compound	symmetry	system	functional	result
Nb2MoWSe8	Pm	-2% biaxial strain in the (001) plane	r2SCAN+D3(BJ)	lattice constant a 5.743 Å; lattice constant b 3.316 Å; lattice constant c 13.05 Å; density 7.410 g/cm³; shortest distance from W to its first shell of neighbours 2.524 Å; longest distance from W to its first shell of neighbours 2.531 Å
orthorhombic Au3Al	No. 71	-	WC	density of states within about 0.2 eV of the Fermi level 0.237 states/eV per atom; mean Fermi velocity 9.197 10⁵ m/s